Calculated properties

When Ta on the Hf site (Ta_Hf) in HZO (space group Pc) (polar orthorhombic phase, Hf and Zr in alternate (001) planes, charge -1, spin 1, about C1 symmetry, nucleus: Zr with 7 O at 2.05 to 2.33 Å, 3.36 Å from the atom with the most spin) is calculated with PBEsol on HSE06 geometries (remark: not checked against measurements), the e²qQ/h (⁹¹Zr) is 18.2 MHz.
When Pd on the Zr site (Pd_Zr) in m-zirconia (charge -3, spin 1/2, about C1 symmetry, nucleus: Zr with 7 O at 2.06 to 2.32 Å, 2.93 Å from the atom with the most spin) is calculated with r2SCAN on HSE06 geometries (remark: not checked against measurements), the e²qQ/h (⁹¹Zr) is 18.4 MHz.
We ran PBEsol on HSE06 geometries on the La-Zr pair (La_Hf–Zr_Hf) in baddeleyite-type hafnium oxide (charge +2, spin 3/2, about C1 symmetry, nucleus: Zr with 7 O at 2.05 to 2.19 Å, part of the defect, 7.86 Å from the atom with the most spin) and found that its e²qQ/h (⁹¹Zr) is 12.2 MHz and its Voronoi spin population of the atom is -0.016 electrons.